{"compound": "NiSi", "space_group": "Pnma, orthorhombic", "system": "point defect Ga_Si, rich limits set by the pure elements or spontaneous vacancies, ignoring other compounds", "method": "PBEsol on r2SCAN geometries", "remark": "not checked against measurements", "heat of solution of bulk gallium at the Ni-rich limit [eV]": -0.85, "heat of solution of bulk gallium at the Si-rich limit [eV]": 0.33}
{"compound": "an extra Cu atom in amorphous ZrSiO4", "system": "charge +2, Fermi level at mid-gap, mean over cells' lowest sites", "method": "DFT (r2SCAN)", "remark": "not checked against measurements; a learned potential made the glass", "formation energy in the Cu-rich limit (bulk Cu reference) [eV]": 0.98, "solution energy (atomic Cu reference) [eV]": -2.92}
{"compound": "TiSi₂", "space_group": "Fddd, orthorhombic", "system": "point defect Sᵢ, most stable site, S takes a site of Si and pushes that atom out, S next to 5 Ti and 4 Si, host Si displaced off the lattice sites, S taken from S2 gas", "method": "r2SCAN+rVV10 on rescaled r2SCAN geometries", "remark": "not checked against measurements", "dissolution energy neglecting zero-point vibrations [eV]": 1.48, "solution energy including r2SCAN zero-point energy [eV]": 1.50}
{"compound": "amorphous SiO₂ network averaging 1/6 OH group per Si atom (model stoichiometry Si₃₆O₇₅H₆)", "system": "one triplet O2 molecule, at one cell's lowest site, centred 3.07 Å from the nearest atom of the undisturbed glass, closest contact O to H 2.84 Å", "method": "r2SCAN on r2SCAN+rVV10 geometries", "remark": "not checked against measurements; the glass is a bond-switching model; the search can miss sites where the gas takes an electron or reacts", "E(host + dissolved gas) − E(host) − E(free gas) [eV]": -0.10}
{"compound": "CuAl₂", "space_group": "I4/mcm, tetragonal", "system": "point defect Mg_Al", "method": "DFT (r2SCAN)", "remark": "not checked against measurements", "solution energy of Mg relative to bulk Mg and bulk Al [eV]": 0.15}
{"compound": "Ti₂N", "space_group": "P4₂/mnm, tetragonal", "system": "point defect Agᵢ", "method": "PBEsol on r2SCAN geometries", "remark": "not checked against measurements", "Ag defect formation energy (reference: elemental bulk Ag) [eV]": 5.31}
{"compound": "Ti₂AlC", "space_group": "P6₃/mmc, hexagonal", "system": "point defect Ru_C", "method": "DFT (r2SCAN)", "remark": "not checked against measurements", "dissolution energy of Ru with bulk Ru and diamond as reference states [eV]": 5.88}
{"compound": "fluorosilicate glass (SiOF) with 7% F (modelled as Si36F8O68)", "system": "one NO molecule, at one cell's lowest site, centred 3.01 Å from the nearest atom of the undisturbed glass, closest contact N to F 2.92 Å", "method": "PBE0-D3(BJ) on r2SCAN+rVV10 geometries", "remark": "not checked against measurements; the glass is a bond-switching model; the search can miss sites where the gas takes an electron or reacts", "E(host + dissolved gas) − E(host) − E(free gas) [eV]": -0.21}
{"compound": "Ni₃Si", "space_group": "Pm3̄m, cubic", "system": "one O atom captured by the Si monovacancy, O next to 4 Ni, including the vacancy's formation, O taken from H2O with release of H2, removed Si referred to the pure element", "method": "PBEsol on rescaled r2SCAN geometries", "remark": "not checked against measurements", "dissolution energy neglecting zero-point vibrations [eV]": 6.23, "solution energy including r2SCAN zero-point energy [eV]": 6.00}
{"compound": "an extra Sn atom in amorphous Ta36Si14N50", "system": "relaxed from the largest voids, mean over sites", "method": "DFT (r2SCAN)", "remark": "not checked against measurements; a learned potential made the glass; the glass settled further at some sites", "formation energy in the Sn-rich limit (bulk Sn reference) [eV]": 1.90}
{"compound": "interstitial Mo impurity in carbon-doped silicon oxide (SiCOH) with 2 CH3 per 3 Si", "system": "charge 0, mean over cells' lowest sites", "method": "r2SCAN+rVV10 on r2SCAN geometries", "remark": "not checked against measurements; the glass is a bond-switching model", "formation energy in the Mo-rich limit (bulk Mo reference) [eV]": 4.79, "solution energy (atomic Mo reference) [eV]": -1.20}
{"compound": "interstitial Zn impurity in carbon-doped silicon oxide (SiCOH) with 2 CH3 per 3 Si", "system": "charge +2, Fermi level at mid-gap, mean over cells' lowest sites", "method": "DD-PBE0 on r2SCAN geometries", "remark": "not checked against measurements; the glass is a bond-switching model", "solution energy (atomic Zn reference) [eV]": 0.89}
{"compound": "amorphous SiOC (9 at.% C, no H, modeled as Si₄₂C₁₀O₆₄)", "system": "one Kr atom, at one cell's lowest site, centred 3.48 Å from the nearest atom of the undisturbed glass, closest contact Kr to O 3.49 Å", "method": "PBE0-D3(BJ) on r2SCAN+rVV10 geometries", "remark": "not checked against measurements; the glass is a bond-switching model", "E(host + dissolved gas) − E(host) − E(free gas) [eV]": -0.36}
{"compound": "excess Au atom in non-crystalline As₂Se₃", "system": "charge +1, Fermi level at mid-gap, mean over cells' lowest sites", "method": "DD-PBE0 on r2SCAN geometries", "remark": "not checked against measurements; a learned potential made the glass; the guest binds to a flaw of the glass in some cells", "solution energy (atomic Au reference) [eV]": -2.75}
{"compound": "amorphous SiOCN with 11 at.% H (Si₄₀O₄₀N₁₈C₁₀H₁₄ model)", "system": "one CO molecule, at one cell's lowest site, centred 3.15 Å from the nearest atom of the undisturbed glass, closest contact O to H 2.95 Å", "method": "r2SCAN+rVV10", "remark": "not checked against measurements; the glass is a bond-switching model; for the intact gas, which may also react with the glass", "E(host + dissolved gas) − E(host) − E(free gas) [eV]": -0.38, "zero-point energy correction to the solution energy [eV]": 0.02}
{"compound": "TiTaN₂", "space_group": "I4₁/amd, tetragonal", "system": "point defect Al_Ta, an ordered alloy", "method": "DFT (r2SCAN)", "remark": "not checked against measurements", "solution energy of Al relative to bulk Al and bulk Ta [eV]": -0.24}
{"compound": "NiAl", "space_group": "Pm3̄m, cubic", "system": "point defect W_Ni, rich limits set by the pure elements or spontaneous vacancies, ignoring other compounds", "method": "DFT (r2SCAN)", "remark": "not checked against measurements", "heat of solution of bulk tungsten at the Ni-rich limit [eV]": 2.69, "heat of solution of bulk tungsten at the Al-rich limit [eV]": 1.63}
{"compound": "hydrogenated amorphous silicon carbonitride (SiCN:H) with 39% H (modelled as Si36N22C28H54)", "system": "one N2 molecule, at one cell's lowest site, centred 2.75 Å from the nearest atom of the undisturbed glass, closest contact N to H 2.65 Å", "method": "r2SCAN on r2SCAN+rVV10 geometries", "remark": "not checked against measurements; the glass is a bond-switching model", "E(host + dissolved gas) − E(host) − E(free gas) [eV]": -0.04}
{"compound": "excess Al atom in non-crystalline SiO₂", "system": "charge +1, Fermi level at mid-gap, mean over cells' lowest sites", "method": "PBEsol on r2SCAN geometries", "remark": "not checked against measurements; a learned potential made the glass", "formation energy in the Al-rich limit (bulk Al reference) [eV]": 0.74, "solution energy (atomic Al reference) [eV]": -3.07}
{"compound": "an extra Ni atom in amorphous Si3N4", "system": "charge +2, Fermi level at mid-gap, mean over cells' lowest sites", "method": "DD-PBE0 on r2SCAN geometries", "remark": "not checked against measurements; a learned potential made the glass; the guest binds to a flaw of the glass in some cells", "solution energy (atomic Ni reference) [eV]": -1.89}
{"compound": "interstitial Rb impurity in carbon-doped silicon oxide (SiCOH) with 2 CH3 per 3 Si", "system": "charge +1, Fermi level at mid-gap, mean over cells' lowest sites", "method": "r2SCAN+rVV10 on r2SCAN geometries", "remark": "not checked against measurements; the glass is a bond-switching model", "formation energy in the Rb-rich limit (bulk Rb reference) [eV]": -2.32, "solution energy (atomic Rb reference) [eV]": -3.14}
{"compound": "Mo2C", "space_group": "Pbcn", "system": "interstitial Cu", "method": "RPBE on r2SCAN geometries", "remark": "not checked against measurements", "Cu defect formation energy (reference: elemental bulk Cu) [eV]": 3.94}
{"compound": "TiAl3", "space_group": "I4/mmm", "system": "Mn on Ti's site", "method": "RPBE on r2SCAN geometries", "remark": "not checked against measurements", "solution energy of Mn relative to bulk Mn and bulk Ti [eV]": 0.98}
{"compound": "Ta2N", "space_group": "P-31m", "system": "interstitial O, most stable site, O taken from O2 gas", "method": "RPBE on rescaled r2SCAN geometries", "remark": "not checked against measurements", "dissolution energy neglecting zero-point vibrations [eV]": -1.06, "solution energy including r2SCAN zero-point energy [eV]": -1.03}
{"compound": "amorphous Si2N2O", "system": "one H2O molecule, at one cell's lowest site, centred 2.05 Å from the nearest atom of the undisturbed glass, closest contact O to Si 1.91 Å", "method": "rev-vdW-DF2 on r2SCAN+rVV10 geometries", "remark": "not checked against measurements; a learned potential made the glass; for the intact gas, which may also react with the glass", "E(host + dissolved gas) − E(host) − E(free gas) [eV]": -0.60}
{"compound": "porous organosilicate glass (SiCOH) with a CH3:Si ratio of 2:3 (Si₂₇C₁₈O₄₅H₅₄ model)", "system": "one CO molecule, at one cell's lowest site, centred 3.28 Å from the nearest atom of the undisturbed glass, closest contact C to H 3.03 Å", "method": "r2SCAN+rVV10", "remark": "not checked against measurements; the glass is a bond-switching model", "E(host + dissolved gas) − E(host) − E(free gas) [eV]": -0.23, "zero-point energy correction to the solution energy [eV]": 0.02}
{"compound": "hydrogenated amorphous silicon nitride (SiN:H) with 20% H (modelled as Si44N62H26)", "system": "one CO2 molecule, at one cell's lowest site, centred 1.85 Å from the nearest atom of the undisturbed glass, closest contact O to H 2.11 Å", "method": "PBE0-D3(BJ) on r2SCAN+rVV10 geometries", "remark": "not checked against measurements; the glass is a bond-switching model; for the intact gas, which may also react with the glass", "E(host + dissolved gas) − E(host) − E(free gas) [eV]": 0.31}
{"compound": "PtAl₂", "space_group": "Fm3̄m, cubic", "system": "one O atom captured by the Pt monovacancy, O next to 3 Al, including the vacancy's formation, O taken from O2 gas, removed Pt referred to the pure element", "method": "PBEsol on rescaled r2SCAN geometries", "remark": "not checked against measurements", "dissolution energy neglecting zero-point vibrations [eV]": -0.29, "solution energy including r2SCAN zero-point energy [eV]": -0.27}
{"compound": "non-crystalline SiCN hydrogenated to 21 at.% H (cell formula Si₄₆N₃₂C₂₆H₂₈)", "system": "one Ar atom, at one cell's lowest site, centred 2.22 Å from the nearest atom of the undisturbed glass, closest contact Ar to H 2.26 Å", "method": "rev-vdW-DF2 on r2SCAN+rVV10 geometries", "remark": "not checked against measurements; the glass is a bond-switching model", "E(host + dissolved gas) − E(host) − E(free gas) [eV]": 0.19}
{"compound": "TaC", "space_group": "Fm-3m", "system": "Ru on C's site", "method": "DFT (r2SCAN)", "remark": "not checked against measurements", "dissolution energy of Ru with bulk Ru and diamond as reference states [eV]": 5.56}
{"compound": "excess Zn atom in non-crystalline Ti₄₂C₁₇N₄₁", "system": "relaxed from the largest voids, mean over sites", "method": "DFT (r2SCAN)", "remark": "not checked against measurements; a learned potential made the glass", "formation energy in the Zn-rich limit (bulk Zn reference) [eV]": 0.55}
{"compound": "single Ca interstitial in bond-switching amorphous SiO₂ of ordinary density", "system": "charge +1, Fermi level at mid-gap, mean over cells' lowest sites", "method": "DFT (r2SCAN)", "remark": "not checked against measurements; the glass is a bond-switching model", "formation energy in the Ca-rich limit (bulk Ca reference) [eV]": -0.88, "solution energy (atomic Ca reference) [eV]": -2.99}